DFT results

[HSE06] β-MoSi2 (space group P6222): theoretical VBM–CBM gap = 0.56 eV
[HSEsol] V2Pd (space group Fd-3m, no. 227) (remark: doubtful: the average over energy may be far from the value at the Fermi level itself, and can even change the other way): density of states within about 0.4 eV of the Fermi energy = 0.668 states/eV per atom
[N12-SX] MgHfAl2 (space group P4/mmm, no. 123), silver incorporated on the magnesium sublattice, on 1 of 8 sublattice sites: density of states within about 0.4 eV of the Fermi energy = 0.234 states/eV per atom
[r2SCAN] LaTa2Fe3 (space group P4/mmm, no. 123), (110)-oriented surface, film thickness 6.4 Å: net spin moment = 0.69 μB per atom
[r²SCAN+rVV10] Ti6CN3 (space group P21/m, no. 11), (100)-oriented surface, film thickness 8.0 Å (remark: doubtful: it includes the strain energy of another functional's geometry): surface formation energy = 2.86 J/m^2
[MACE-MPA-0 (machine-learned potential)] Sc4AlN3 (space group P63/mmc, no. 194): heat of formation = -1.56 eV per atom
[HSE06] SrPdNiZn (space group R3m, no. 160), (11-20)-oriented surface, film thickness 6.4 Å: workfunction = 3.40 eV
[PBEsol] CsPdCl3 (space group Ibam, no. 72), gold incorporated on the palladium sublattice, on 1 of 8 sublattice sites: unit-cell parameter a = 10.49 Å, b = 13.59 Å, lattice constant c = 8.752 Å, ⟨d⟩ from the doped site to its 4 NNs = 2.407 Å, per-atom volume change ΔV/V_0 = 0.527 %
[r2SCAN] Sc2HfZr4Ti (space group P4/mmm, no. 123), neutral titanium on the scandium site (next to 4 Hf and 8 Zr), 32-atom simulation cell: density of states within about 0.4 eV of the Fermi energy = 1.420 states/eV per atom
[PBEsol+D3] InGa2AlAs4 (space group Pm, no. 6), mercury incorporated on the gallium sublattice (site 2 of 2), on 1 of 8 sublattice sites: theoretical HOMO-LUMO gap = 0.000 eV
[r2SCAN] YSc2InN (space group P2/m, no. 10), titanium incorporated on the scandium sublattice, on 1 of 12 sublattice sites: unit-cell parameter a = 4.502 Å, b = 4.463 Å, lattice constant c = 4.747 Å, ⟨d⟩ from the doped site to its 2 NNs = 2.182 Å, per-atom volume change ΔV/V_0 = -0.941 %
[LDA] BaMo6Te8 (space group R-3, no. 148), neutral molybdenum vacancy defect, 30-atom simulation cell (remark: doubtful: the average over energy may be far from the value at the Fermi level itself, and can even change the other way): density of states within about 0.4 eV of the Fermi energy = 0.407 states/eV per atom
[HSE06] Cd4Hg2Se3Te3 (space group P3m1, no. 156): theoretical largest spacing between adjacent energy levels near the Fermi level = 0.359 eV, theoretical HOMO-LUMO gap = 0.359 eV
[PBEsol] Cu4Hg2Ge2Te3S5 (space group Pm, no. 6): mixing enthalpy with respect to Pmn21 Cu2HgGeS4 and Pmn21 Cu2HgGeTe4 = 38.80 meV atom⁻¹
[PBEsol] BaMnFeAs2 (space group I-4m2, no. 119), (100)-oriented surface, film thickness 5.9 Å: net spin moment = 0.91 μB per atom
[HSE06] Hf3O (space group P6322, no. 182), (11-20)-oriented surface, film thickness 11.0 Å: theoretical VBM–CBM gap = 0.00 eV
[r2SCAN] Pt3Sn4 (space group C2/m, no. 12), (001)-oriented surface, film thickness 16.2 Å: average nearest-neighbor distance ⟨d_NN⟩ = 2.681 Å, slab thickness between the outermost nuclei = 14.22 Å, shortest interatomic contact = 2.619 Å
[HSE06] Hf2Nb2C3 (space group C2/m, no. 12), (001)-oriented surface, film thickness 10.7 Å (remark: doubtful: it includes the strain energy of another functional's geometry): surface formation energy = 2.47 J/m^2
[HSE06] NaNpCO5 (space group Pmn21), (100) surface, 9.7 Å film: theoretical VBM–CBM gap = 0.77 eV
[PBEsol] MgSc2Pd3 (space group P4/mmm): bulk modulus K = 115 GPa
[LDA] Co7Ga (space group Fm-3m, no. 225): density of states within about 0.4 eV of the Fermi energy = 1.561 states/eV per atom, spin polarization near the Fermi level = -49.15 %, largest atomic spin magnetic moment = 1.420 μ_B
[vdW-DF3-opt1] Ga2GeSe (space group I-42d, no. 122): V/N = 23.6 Å^3/atom
[PET-OMat-S (machine-learned potential)] V3W3Ge2 (space group R32, no. 155), (10-10)-oriented surface, film thickness 5.9 Å: surface formation energy = 2.44 J/m^2
[PBEsol] Ti3RuCu2 (space group P4/mmm), neutral Ru vacancy, 24-atom cell (remark: doubtful): net spin magnetic moment per cell = 2.756 μ_B